DFT results

compound & space group & case & theory & result \\
\hline
In4AlAs5 & R3m & (11-20) surface, 4.3 Å film & PBE & surface energy per unit area 0.4 J/m2 \\
NiCuAl2 & P4/mmm & - & PET-OMat-S (machine-learned potential) & Voigt–Reuss–Hill shear modulus 55.80 GPa; Hill Young's modulus E_H 147.4 GPa; elastic tensor component C11 170.0 GPa; elastic tensor component C12 123.2 GPa; elastic tensor component C13 121.0 GPa; elastic tensor component C33 163.5 GPa \\